We ran optB88-vdW on rev-vdW-DF2 geometries on an ordered monolayer of the carboxylic acid C11H5F17O2 (R-COOH → RCOO* + ½ H2, R = 1H,1H,2H,2H-perfluorodecyl) on pristine Re(0001) (1-molecule cell, 3.81 molecules/nm²) (remark: not checked against measurements) and found that its reaction energy per molecule relative to the uncoated surface and gas-phase molecules (negative = favorable) is -2.61 eV.
When the Sn-Mg pair (Sn_C–Mg_C) in cubic diamond (carbon) (charge +1, spin 1/2, about Cs symmetry, nucleus: C with 3 C at 1.50 to 1.52 Å and 1 Sn at 1.99 Å, with the most spin, mean of 2 alike) is calculated with r²SCAN on HSE06 geometries (remark: in a test radical the isotropic part was over 25% off the all-electron value), the ¹³C isotropic hyperfine parameter a_iso is 36.1 MHz and the ¹³C anisotropic hyperfine parameter b (A∥ = a + 2b) is 19.9 MHz.